First-principles data

At the r²SCAN level, PbGe2O6 (P-31m) shows a volume of 11 Å3/atom. At the r²SCAN level, K2ReCl2F4 (Pnma) shows a magnetic moment of 0.0 Bohr magnetons per atom. According to r²SCAN, NiBe2 (Fd-3m) has a volume of 8 Å3/atom. At the r2SCAN+rVV10 level, the NaTlBr4(10-3) surface (P21/c) shows a surface energy of 0.2 J m⁻². According to r2SCAN+rVV10, Sn3Se7 (P1) has a calculated direct band gap of 0.49 eV. At the r2SCAN+rVV10 level, AlO(NO3) (P2/c) shows an energy per unit area required to peel a layer from the bulk of 19.0 meV Å⁻². According to r²SCAN, Sr5C2Te (P-6m2) (remark: the magnetic order is undecided) has a magnetic moment of 0.1 Bohr magnetons per atom. According to r2SCAN+U, MnScThO5 (I4mm) (remark: the magnetic order is undecided) has a maximum local magnetic moment of 3.25 μB, a saturation magnetic polarisation Js of 0.48 T and a FM stabilisation energy against the most favourable competing order of 0.0 meV per magnetic atom. At the r2SCAN+rVV10 level, the arsenic pentafluoride(01-15) surface (R32) shows a surface energy of 0.1 J m⁻². At the r2SCAN+rVV10 level, BaCrAs (P4/nmm) shows a modulus of elasticity in shear of 24 GPa and a Young's modulus of 60 GPa. According to r2SCAN+U, CaPbMn2O6 (Pmc21) has a maximum local magnetic moment of 2.93 μB, a saturation magnetic polarisation Js of 0.63 T, an absolute spin polarisation at the Fermi level of 100 % and a FM stabilisation energy against the most favourable competing order of 38 meV per magnetic atom. According to r²SCAN, FeCuGe (Pbcm) has a volume of 13 Å3/atom. At the HSEsol level, CsP2N3F2 (P4332) shows a calculated band-gap energy of 5.2 eV. At the AFQMC on cohesion (against r2SCAN) level, Be4SiO3N2 (I-4m2) shows a cohesive energy correction ΔE_coh from AFQMC of -0.09 eV atom⁻¹. According to HSEsol, BaSbTe3 (P212121) has a magnetic moment of 0.0 Bohr magnetons per atom. According to r²SCAN, Fe2W2O9 (P21/m) has an enthalpy of formation of -1.9 eV atom⁻¹.